Simulation summary

Calculations on tetragonal sodium lanthanum tungstate (NaLaW₂O₈) (space group I4̄) with HSE06 hybrid DFT yield a κ_lat (a axis, 300 K, HSE06 BTE) of 1.69 W/(m K), a b-axis lattice thermal conductivity at 300 K (HSE06, phonon BTE) of 1.69 W/(m K), a HSE06 κph(300 K) along the crystallographic c axis from the Peierls–Boltzmann equation of 1.39 W/(m K), a HSE06 BTE mean free path Λ50 at 50% thermal conductivity accumulation at 300 K of 7.7 nm, a directionally averaged lattice thermal conductivity κL of the isotopically pure crystal at 300 K from the HSE06 phonon BTE of 1.59 W/(m K) and a relative contribution of four-phonon processes to the scattering of heat-carrying modes at 300 K, from the Boltzmann transport equation with HSE06 of 10.0 %. Calculations on tetragonal BeSiSb₂ (space group I4̄2d) with r2SCAN meta-GGA yield a ρ of 4.74 g/cm³, an E_compound − E_competing phases of 34 meV atom⁻¹ and an E_coh per atom of 3.36 eV/atom. With r2SCAN meta-GGA, we obtain for orthorhombic HfMnAs (space group Pnma) an atomic volume of 16 A^3/atom. Calculations on Fe4AlGe (space group C2/m) with r2SCAN+DMFT at 600 K with a fixed double counting, paramagnetic, from the conductivity under 0.5 eV yield a plasma energy ħω_p from σ1(ω) below 0.5 eV in dynamical mean-field theory of 4.32 eV. With r2SCAN meta-GGA, we obtain for NaAg3O2 (space group Ibam) (remark: without LO-TO splitting) a highest-frequency Γ mode without LO–TO splitting of 502 cm⁻¹. Calculations on trigonal HgSb₂ (0001) (space group P3̄m1) with r2SCAN+D4 yield an E_surf of 0.1 J/m². Calculations on trigonal Ag₂InGaO₄ (101̄0) (space group P3̄m1) with r2SCAN meta-GGA yield an E_surf of 0.7 J/m². Calculations on Li3YS3 (space group R-3) with r2SCAN meta-GGA yield a calculated energy band gap of 3.4 eV.